With r2SCAN meta-GGA, we obtain for a regular Al-O bond near the interface of Al2O3 on Si(001) (1.8 Å into the amorphous Al2O3 from interface 1, the upper (001) face of Si against Al2O3, total charge 0, reaction: Al-O + H2 → Al-H + H-O) (remark: one path at one site in one model; not checked against measurements) an Ea (forward) of 1.42 eV, a reverse barrier of 0.46 eV and a ΔE_rxn of 0.95 eV.